Simulation summary

crystal	symmetry	system	method	remark	result
CrIr$_{7}$	Fm$\bar{3}$m	nickel dopant on a chromium site, on 1 of 4 sublattice sites	r2SCAN	doubtful	a-axis length 7.651 Å; ⟨d$_{NN}$⟩ (dopant site, 12-fold coordination) 2.707 Å; relative variation of the volume per atom -0.335 %
Pt$_{5}$Ni	P$\bar{6}$2m	-	PBEsol	-	a-axis length 4.694 Å; unit-cell parameter c 4.552 Å; density ρ 19.77 g/cc; mean nearest-neighbour distance 2.697 Å; shortest interatomic contact 2.684 Å
Cu2In3Ga	P-4m2	Sn substituting for In (site 2 of 3), 1 in 12	r2SCAN	-	a-axis length 4.371 Å; unit-cell parameter c 6.184 Å; ⟨d$_{NN}$⟩ (dopant site, 4-fold coordination) 2.708 Å; relative variation of the volume per atom 0.414 %
Y3Si4	Cmcm	Ga substituting for Si (next to 3 Si and 6 Y), 12.5% Ga	PBEsol	-	a-axis length 3.952 Å; b 10.46 Å; unit-cell parameter c 13.52 Å; ⟨d$_{NN}$⟩ (dopant site, 9-fold coordination) 2.840 Å; relative variation of the volume per atom 0.742 %
ilmenite NiTiO$_{3}$	R$\bar{3}$	tungsten dopant on a titanium site, on 1 of 8 sublattice sites	r2SCAN	not the ground state; doubtful	a-axis length 5.030 Å; unit-cell parameter c 13.81 Å; ⟨d$_{NN}$⟩ (dopant site, 6-fold coordination) 1.985 Å; relative variation of the volume per atom 0.842 %
Ti$_{2}$PBi	P6$_{3}$/mmc	-	r2SCAN	-	a-axis length 3.677 Å; unit-cell parameter c 12.85 Å; density ρ 7.410 g/cc; mean nearest-neighbour distance 2.565 Å; shortest interatomic contact 2.451 Å
Sr$_{2}$CuO$_{3}$	Immm	cadmium dopant on a strontium site, on 1 of 10 sublattice sites	r2SCAN	-	a-axis length 3.478 Å; b 3.912 Å; unit-cell parameter c 12.55 Å; ⟨d$_{NN}$⟩ (dopant site, 7-fold coordination) 2.521 Å; relative variation of the volume per atom -1.686 %
SrCu$_{4}$As$_{2}$	P4$_{2}$/mnm	-	r2SCAN	-	a-axis length 7.633 Å; unit-cell parameter c 3.923 Å
Ni$_{7}$As$_{2}$Te	I4/mmm	-	r2SCAN	-	a-axis length 3.831 Å; unit-cell parameter c 17.79 Å
CsNbP$_{2}$O$_{8}$	C2/m	nitrogen dopant on an oxygen site (site 1 of 3), on 1 of 24 sublattice sites	r2SCAN	-	a-axis length 8.853 Å; b 5.253 Å; unit-cell parameter c 8.836 Å; average distance from the dopant atom to the nearest neighboring atom 1.619 Å; relative variation of the volume per atom 0.868 %
Ca$_{3}$AlO	Pm$\bar{3}$m	zinc dopant on a calcium site, on 1 of 24 sublattice sites	r2SCAN	-	a-axis length 4.814 Å; ⟨d$_{NN}$⟩ (dopant site, 2-fold coordination) 2.662 Å; relative variation of the volume per atom -0.607 %
Sr$_{2}$BN$_{2}$F	Pnma	phosphorus dopant on a nitrogen site (6-fold site), on 1 of 16 sublattice sites	HSE06	-	a-axis length 9.910 Å; b 3.953 Å; unit-cell parameter c 10.40 Å; average distance from the dopant atom to the nearest neighboring atom 1.787 Å; relative variation of the volume per atom 3.300 %